Compound, Symmetry, Theory, Net moment [μB per atom]
LiGeSi3As4, P2/m, r2SCAN+rVV10, 0.00
KLi₅Nb₆O₁₂, R3̄m, r²SCAN, 0.00
PaV₂Si₂C, P4/mmm, GGA-PBEsol, 0.00
BaPb₉W₁₀O₄₀, I4̄, r²SCAN, 0.00
CuMn₁₄S₁₄At, I4̄, r2SCAN+U, 0.00
Zr2WSi2, P4/mbm, r²SCAN, 0.00
Cs₂AgVTeS₃, Cc, r2SCAN+rVV10, 0.00
Sr₃SbBr₃, Pmma, r²SCAN, 0.00
MoSb2O8, P21, r²SCAN, 0.00
Zn2P2S6, C2/c, r2SCAN+rVV10, 0.00
RbK2NaIn4O8, R-3m, r2SCANh, 0.00
YMgAlSiO₆, Ibca, r²SCAN, 0.00